Calculations on Zn₂Ni₃Y [P6/mmm, no. 191] with LDA yield a D(E) averaged from about 0.2 eV below to about 0.2 eV above EF of 0.480 states/eV per atom.

With PBEsol, we obtain for CsHHfF6 [P1] a ρ_calc of 4.112 g/cm3, a mean NN distance of 1.788 angstrom, a unit cell dimension c of 6.455 angstrom and an average of the 7 shortest interatomic distances from the Cs site of 3.074 angstrom.

With DD-r2SCANH, we obtain for BaMg2O3 [P-3m1] a computed Eg of 3.6 eV.

Calculations on InBaGe [P3m1, no. 156] with BLYP (remark: doubtful: it includes the strain energy of another functional's geometry) yield an enthalpy of formation of -0.5 eV per atom.

Calculations on Ca₂SCl₂ [P3̄m1, no. 164] with HSE06+D3 (remark: without LO-TO splitting) yield an ω_max(Γ) of 292 cm^-1.

With OFR2, we obtain for L12 AuPd₃ a computed Eg of 0.0 eV.

With PET-MAD-S 1.6 (machine-learned potential), we obtain for HfTaWMo [Pmmm] (on the lattice of TiTaWMo) (remark: without LO-TO splitting) an ω_max(Γ) of 230 cm^-1.

Calculations on ordered ZnS₀.₂₅Se₀.₇₅ [P3m1, no. 156] (-1.5% biaxial strain in the (0001) plane, other dimensions held) with RS-DDH yield a computed Eg of 2.7 eV.

With HSE06, we obtain for ordered Mg₀.₅Cd₀.₅SnPAs [P1, no. 1] (-1.5% uniaxial strain along [100]) (remark: without LO-TO splitting) an ω_max(Γ) of 358 cm^-1.

With PET-OMat-S (machine-learned potential), we obtain for ordered Cd₀.₂₅Zn₀.₇₅S₀.₂₅Se₀.₇₅ [Cm, no. 8] a G_VRH of 24.59 GPa, a VRH-averaged elastic modulus E of 64.15 GPa, a Hill-averaged Poisson ratio of 0.304, a polycrystalline longitudinal sound velocity of 4.198 km s⁻¹, a polycrystalline shear wave velocity of 2.226 km s⁻¹ and a Debye characteristic temperature from elastic data of 256.2 K.

Calculations on h-ZrRuP [P-62m] with r²SCAN (remark: doubtful) yield a room-temperature resistivity of 255 micro-ohm cm.

Calculations on BeLiAs [P6₃mc, no. 186] with PET-OMAD-S (machine-learned potential) yield a lowest zone-center optical phonon frequency (negative if imaginary) of 137.3 cm^-1.